low-density amorphous InGaZnO4 (5.24 g/cm³), H atom (of a hydroxyl; nearest O at 0.968 and 2.16 Å; its O has Ga at 2.09 Å (which has 5 O), Ga at 2.10 Å (5 O), Zn at 2.15 Å (4 O)) at interstitial H (charge +1; as a hydroxyl; nearest metals Ga at 2.4 Å, Ga at 2.5 Å, Ga at 2.5 Å, Ga at 2.6 Å and Zn at 2.8 Å) | LAK on r2SCAN geometries (remark: such values missed their lab check, which had only other elements; a learned potential made the glass) | ²H quadrupolar coupling constant (C_Q): 0.287 MHz | asymmetry parameter η of the electric field gradient tensor: 0.08
titanium(III) nitride [Fm-3m, #225], F at a vacancy trap on the N sublattice | DFT (r2SCAN) (remark: not checked against measurements) | log10 of the vacancy concentration per host atom required to trap 50% of the F at 100 °C: -77.8 | log10 of the vacancy concentration per host atom required to trap 50% of the F at 400 °C: -43.6 | log10 of the vacancy concentration per host atom required to trap 50% of the F at 800 °C: -27.7
gaseous SiH3CH2CHCH2, 10 Pa in N2 carrier gas at 100 Pa | unimolecular rate theory on CCSD(T)//PBE0-D3(BJ) (remark: the same calculation in ωB97M-V missed its lab check on main-group rates; faster routes may be missing; the program warned about an electronic state) | lg(k_upper / s⁻¹) at 100 °C, one-step unimolecular decomposition, sum over channels: -24.1 | lg(k_upper / s⁻¹) at 200 °C, one-step unimolecular decomposition, sum over channels: -15.2 | lg(k_upper / s⁻¹) at 300 °C, one-step unimolecular decomposition, sum over channels: -9.4 | lg(k_upper / s⁻¹) at 400 °C, one-step unimolecular decomposition, sum over channels: -5.4 | lower bound on the temperature at which the total one-step unimolecular decomposition rate reaches 0.01 s⁻¹: 515 °C
reaction Al(CH3CH(CH2)CH3)(EtCp)* → Al(EtCp)* + CH3CH(CH2)CH3* on Al/Ni-terminated NiAl(110) | harmonic transition-state theory on RPBE//rev-vdW-DF2 | decadic logarithm of the forward rate coefficient in s⁻¹ at 200 °C: 7.9 | decadic logarithm of the forward rate coefficient in s⁻¹ at 300 °C: 8.6 | decadic logarithm of the forward rate coefficient in s⁻¹ at 400 °C: 9.2 | common logarithm of the rate constant of the back reaction in s⁻¹ per site, at 300 °C and unit coverages: 6.5
Mo(NH3)F5 adsorbed on Mo/N-terminated β-Mo2N(001) | rev-vdW-DF2 | minimum Mo(ads)-Mo(surf) bond distance: 2.80 Å | smallest bond length between F of the adsorbate and Mo of the surface: 2.09 Å | max. Mo-F bond length (adsorbate): 2.08 Å | Mo–N bond distance in the adsorbate: 2.26 Å
initially bare diamond(100), with symmetric dimers (2×1), after adsorbing 7.9 O per nm², removal of one surface atom as C(g), 1.01 nm² cell | RPBE//r2SCAN+rVV10 (remark: not checked against measurements; a rebuilt layer, which a real surface needn't reach; an upper bound; its electronic state is in doubt; r2SCAN+rVV10's magnetism here may be an artefact) | energy of removal at the most favourable site found, using surface ligands where any are needed: 10.32 eV
zinc-blende InP [F-43m], vacancy of In next to interstitial H, charge -2, C3v symmetry, local vibrational mode: the 2nd highest of 3, a bend or wag of H across its bond to P, 2-fold degenerate | RPBE at r2SCAN's lattice | harmonic vibrational frequency (64-site supercell, single k-point): 595 cm⁻¹
decomposition of surface-bound CHCHO to surface-bound CCHO and hydrogen adatom on Mo(321) | harmonic transition-state theory on r2SCAN+rVV10//rev-vdW-DF2 (remark: the same calculation in rev-vdW-DF2 missed its lab check on barriers) | decadic logarithm of the forward rate coefficient in s⁻¹ at 200 °C: 10.5 | decadic logarithm of the forward rate coefficient in s⁻¹ at 300 °C: 11.0 | decadic logarithm of the forward rate coefficient in s⁻¹ at 400 °C: 11.3 | common logarithm of the rate constant of the back reaction in s⁻¹ per site, at 300 °C and unit coverages: 3.3
gas-phase dissociation SiBr(NMe2)2 → Si(NMe2)2 + Br | r2SCAN-D4//ωB97X-D3(BJ) (remark: not checked against measurements) | bond dissociation energy at 0 K: 2.53 eV
monoclinic ZrO2 [P21/c], interstitial Fe | r2SCAN with HSE06 band edges (remark: a lower state may be missing; less sure for a partly filled d or f shell; the host's gap may be too narrow) | (-/0) defect level above the top of the valence band: 4.42 eV | (-/0) defect level below the bottom of the conduction band: 0.78 eV
exit-channel complex of the gas-phase Ni(CH2CHCH2)2 + SiH4 → Ni(CH2CHCH2)(SiH3) + CH3CHCH2 silylation, singlet state | ωB97X-D3(BJ) | d(Ni–C) for the bond broken by the reaction: 2.00 Å | Ni-C MBO (bond broken on reaction): 1.22 | d(H–Si) for the bond broken by the reaction: 4.25 Å | H-Si MBO (bond broken on reaction): 0.00 | Ni–Si distance (bond formed in the reaction): 2.24 Å | Mayer bond order of the Ni–Si bond formed in the reaction: 0.72
beta-trisilicon tetranitride [P63/m, #176], silicon-on-nitrogen antisite defect paired with a nitrogen-site vacancy (SiN–VN), charge -1, spin 1/2, on the N site with 3 Si at a mean 1.74 Å and the N site with 3 Si at a mean 1.74 Å, about C1 symmetry, nucleus: Si with 3 N at 1.75 to 1.77 Å, with the most spin | DD-PBE0 on HSE06 geometries (remark: this charge is never the stable one) | spin density integrated over the atom's Voronoi cell: 0.380 electrons
SiH4 on the 0.25 ML hcp-O (2×2) precovered Ru(0001) surface, coverage 0.99 per nm², reacted: split into SiH2 (on Ru) and 2 × H (on Ru), 2 Si-H bonds opened | r2SCAN+rVV10 (remark: not checked against measurements) | adsorption energy with surface reaction, referenced to the gas-phase molecule (exothermic negative): -2.55 eV
one Ag atom on free-standing pristine graphene, at 4% biaxial tension | HSE06+rVV10 on r2SCAN+rVV10 geometries (remark: not checked against measurements) | energy barrier for passing through the monolayer from the landing site: 10.29 eV
otherwise clean Si(001)-2×1, with its top layer of Ge, reaction SiHCl* → SiCl* + H* (decomposition of an adsorbed fragment; the group's H moves to a surface Ge atom that is bonded to its site) bridging neighbouring atoms of two dimers in one row (Ge and Ge), 2.36 nm² cell | HSE06-D3(BJ)//r2SCAN+rVV10 (remark: r2SCAN+rVV10 missed its lab check on barriers; a state with two lone dangling bonds may have a lower, spin-polarized form) | forward barrier from the beginning of the reaction path: 1.03 eV | reverse activation energy: 0.82 eV
[Mo(OH)(H2O)5]²⁺(aq) ⇌ [Mo(OH)2(H2O)4]⁺(aq) + H⁺(aq) | LC-ωPBE-D3(BJ)/SMD//B3LYP-D4 with no outer waters and a literature proton hydration energy (remark: the same calculation in ωB97M-V/SMD missed its lab check; the method's mean absolute error on like measurements is 4.1 log units) | pKa value at 25 °C: 4.5
amorphous Ga-Zn oxide (Ga:Zn = 1:1), Ga atom (bonded to 4 O; 2.68 Å from the defect) at interstitial H (charge -1; as a hydroxyl; nearest metals Ga at 2.4 Å, Zn at 2.4 Å, Ga at 2.7 Å, Ga at 2.8 Å and Ga at 2.8 Å) | LAK on r2SCAN geometries (remark: such values missed their lab check; a learned potential made the glass; metals trap two of the electrons, and in HSE06 such forms are almost never as stable as charge +1; includes a lasting rearrangement of the glass) | ⁷¹Ga QCC (C_Q): 7.4 MHz
Ta [Im-3m], Cu on Ta's site next to a vacancy of Ta, in the lowest form on its migration path | DFT (r2SCAN) (remark: the same calculation in PBEsol missed its lab check) | trace of the relaxation volume tensor: -14.3 Å^3
amorphous SiOCN with 11 at.% H (Si40O40N18C10H14 model), one HF molecule, closest guest–host pair H···O at 1.43 Å, in one cell's bottleneck, bounded by a ring of 7 Si, 2 N and 5 O and centred 1.57 Å from the nearest atom of the glass without the guest | PBE0-D3(BJ) on r2SCAN+rVV10 geometries (remark: not checked against measurements; the glass is a bond-switching model; for the intact gas, which may also react with the glass) | permeation barrier (highest point on the lowest-barrier path through the glass, relative to the free gas): 0.93 eV | ETS − E_min for diffusion (TS: highest point of the easiest path through the glass, min: lowest-energy site): 1.50 eV
heavily bromine-doped β-Ga2O3 (C2/m) with dopants occupying 5.56% of the oxygen sites (3.2×10²¹ atoms/cm³), periodic array of neutral dopants, site beside 3 Ga (1 of them tetrahedral), at the undoped r2SCAN lattice, no spin-orbit coupling | TASK on r2SCAN geometries (remark: the same calculation in HSE06 missed its lab check; forms that distort the whole host were lower) | EF relative to the VB edge: 5.276 eV | blue shift of the absorption edge: 1.224 eV
[As(H2PO4)(OH)2] = [As(HPO4)(OH)2]⁻ + H⁺ in aqueous solution, ligand, in any protonation state: phosphate | ωB97M-V/SMD//B3LYP-D4 with 12 explicit outer waters (remark: this method missed its lab check; the method's mean absolute error on like measurements is 1.6 log units) | pKa value at 25 °C: -0.1 | standard Gibbs free energy of reaction at 25 °C: -0.7 kJ mol⁻¹
B20 cobalt monosilicide | RPBE (remark: not checked against measurements) | ρλ at constant λ: 100 ×10⁻¹⁶ Ω m²
isolated system of one neutral sodium atom and one neutral tungsten atom, lowest state found, head-on (180° c.m. scattering), c.m. energies | scalar-relativistic CCSD(T) (remark: not checked against measurements; lacks spin-orbit coupling, which matters here) | r_min(E = 30 eV): 1.281 Å | r_min(E = 100 eV): 0.986 Å
interstitial H at the coherent interface of C54 TiSi2(001) with O-terminated α-quartz SiO2(0001), solute coverage of one atom per 0.59 nm², surface unit cells matched 1:1, relative rotation 0.1°, -2.9% and -3.4% strain on SiO2, a < b < c setting | DFT (r2SCAN) (remark: this method missed its lab check; an idealized interface, with no sites tried inside the SiO2; the host has moments that may be an artifact; the conductor would break within itself first; the fracture surfaces are metastable; the bare oxygen-rich face may have a lower form) | Rice-Wang ΔW_sep per solute, solute retained on the cleaved TiSi2 surface (< 0 embrittling): -0.53 eV | ΔW_sep/A, solute on the TiSi2 fracture surface: -0.14 J m-2
C_Si near the interface of SiO2 with the polar (0001) and (000-1) faces of 4H-SiC, in the 4H-SiC, 0.8 Å away from interface 1 with SiO2, Si face (0001) | HISS (remark: one site in one model; a metastable level in HSE06; the same calculation in HSE06 missed its lab check) | 0/-1 CTL referenced to the 4H-SiC VBM: 3.42 eV | -1/-2 CTL referenced to the 4H-SiC VBM: 3.49 eV
CH3CH2C on Si-terminated NiSi2(111) | rev-vdW-DF2 (remark: this method missed its lab check) | energy of formation from CH4(g) and H2(g): 3.07 eV
B at the Σ5 [001] symmetric tilt grain boundary with (310) boundary plane in fcc Ir, interstitial site, solute coverage 4.28 atoms/nm² | PBEsol + Landauer transport (remark: the same calculation in r2SCAN missed its lab check on pure metals' clean boundaries; may not be converged) | additional specific resistance due to the solute: -0.032 fΩ m² | RA: 0.752 fΩ m² | electron reflection coefficient R (mean): 60.7 % | areal Landauer conductance: 0.8078 ×10¹⁵ S/m²
4-atom Mo cluster on hydroxylated monoclinic HfO2(-111), with 2.3 terminal OH and 2.3 bridging OH per nm², best structure from the search, no reaction with the substrate | HSE06+D3(BJ)//r2SCAN+rVV10 (remark: the same calculation in r2SCAN+rVV10 missed its lab check; rests on an intact structure that is metastable against reacting with the surface; the program warned about an electronic state) | binding energy per atom relative to isolated adatoms (positive = bound): 1.73 eV | binding energy per atom relative to free atoms (positive = bound): 3.11 eV | fragmentation energy, N → 2 + 2 atoms, both fragments adsorbed: 2.52 eV
wurtzite AlN [P63mc], N on Al's site, charge -3, spin 1/2, about C1 symmetry, nucleus: N with 4 Al at 1.80 to 2.10 Å, 2.83 Å from the atom with the most spin | hybrid DFT (HSE06) | ¹⁴N A-tensor eigenvalue of smallest magnitude: 3.06 MHz | ¹⁴N principal hyperfine coupling constant (middle by magnitude): 3.07 MHz | largest-magnitude principal value of the ¹⁴N hyperfine tensor: 6.16 MHz | core polarisation term of the ¹⁴N isotropic HFCC: -0.86 MHz
an N vacancy near the interface of SiO2 on GaN(1-100), 1.8 Å into the GaN from interface 2, at a site bonded to 4 Ga, Fermi level at the VBM of GaN, against N2 molecules | DFT (r2SCAN) (remark: one site in one model; not converged with the cell's size; not checked against measurements) | formation energy of the -2 charge state: 10.15 eV
amorphous In-Ga oxide (In:Ga = 1:1), O atom (bonded to 3 In and 1 Ga; 3.83 Å from the defect) at an O vacancy holding two H (charge 0; as two H on metals; the missing O was bonded to 1 In and 2 Ga; nearest metals Ga at 1.9 Å, Ga at 2.0 Å, In at 2.2 Å, In at 3.5 Å and Ga at 3.7 Å) | DFT (r2SCAN) (remark: not checked against measurements; a learned potential made the glass; with the core hole its sign may differ) | initial-state chemical shift of the O 1s binding energy from its mean in the defect-free film: 0.51 eV | change in the atom's initial-state O 1s binding energy on introducing the defect: 0.06 eV
gaseous PbCl2, name: lead dichloride | ωB97X-D3(BJ) | E_ZPE: 0.048 eV